DFT results

Ni$_{2}$Al$_{3}$ (P$\bar{3}$m1), vacancy-assisted Re migration, substitutional on the Al site, paired with V_Al; r2SCAN meta-GGA (remark: in the lowest pair an atom of Ni has filled the Al vacancy and left its own site empty); Bader charge of Re in the lowest-energy configuration: -0.60 e; local magnetic moment on Re in the most stable configuration: 0 μ_B; ground-state relaxation volume: -7.0 Å3; minimum Re-Ni distance in the ground state: 2.39 Å; minimum Re-Al distance in the ground state: 2.77 Å
TiSi2 (Cmcm), Re on Ti's site; r2SCAN meta-GGA; q$_{Bader}$(Re): -0.49 e; magnetic moment on the Re atom: 0 μ_B; relaxation volume: -2.2 Å3; shortest Re-Si interatomic distance: 2.57 Å
OsAl (Pm-3m), Re migration by the vacancy mechanism, starting from Re on Os's site and a vacancy of Os, whose lowest pair has Re moved to Al's site; r2SCAN meta-GGA; QTAIM (Bader) net atomic charge of Re at the saddle point: -1.42 e; transition-state rhenium magnetic moment: 0 μ_B; V$_{rel}$ (saddle point): 3.6 Å3; d$_{min}$(Re-Al) at the TS: 2.56 Å; d$_{min}$(Re-Os) at the TS: 2.60 Å